| compound | system | functional | remark | d$_{max}$(O-O) within the adsorbate [Å] |
|---|---|---|---|---|
| O$_3$* on Ru(10$\bar{1}$5) at an EtCp precoverage of 1.8 nm⁻² | surface cell area 1.69 nm² | rev-vdW-DF2 | includes a transfer of charge that depends on the cell, and is probably overstated; an adsorbed state may be short-lived; only a state on top of the layer, and a chemisorbed one may have been missed; it may split as it lands | 1.35 |